First-principles data

r²SCAN run on H at the (221)[1-10] Σ9 STGB of bcc Mo, interstitial segregant, 1.12 atoms/nm² of boundary finished: shortest H-Mo distance = 1.92 Å, Bader charge of the H solute = -0.48 e, expansion normal to the boundary, relative to the clean one = 0.02 Å